First-principles data

PBEsol + Landauer transport gives the bcc Mo(110)/C40 TaSi2(0001) interface (stack order bottom → top, 11:4 coincidence-lattice match, strained by at most 2.2%, twist angle 11° between consecutive crystals' close-packed rows) (remark: the same calculation in r2SCAN missed its lab check on sharp joins of pure metals; an idealized interface) an areal resistance of 2.29 fΩ m², a mean electron reflectance for upward incidence from the lower Mo of 79.7 %, a mean R for electrons entering the interface from the upper TaSi2 of 31.0 % and an area-normalized Landauer conductance of 0.2421 ×10¹⁵ S/m². r2SCAN + Landauer transport predicts that an N-terminated rock-salt TiN(111) barrier layer of 15 atomic planes between fcc Rh(111) leads (bottom-to-top order, 9:7:9 commensurate interface supercell (surface cells per layer), max. strain 1.2%, layer-to-layer twist of close-packed rows 19°, then 19°, top electrode twinned with respect to the bottom one) (remark: this method missed its lab check on sharp joins of pure metals; an idealized interface; it has moments that may be an artifact) has an areal resistance of 2.49 fΩ m², a mean reflection coefficient for electrons of 84.5 % and an area-normalized Landauer conductance of 0.3393 ×10¹⁵ S/m².